Computed values

* ZrSiC$_{2}$ (space group P3m1): DFT-PBEsol (remark: without LO-TO splitting) top zone-centre optical mode 844 cm^-1
* lithium aluminum disulfide (space group R$\bar{3}$m): DFT (LDA) (remark: without LO-TO splitting) top zone-centre optical mode 474 cm^-1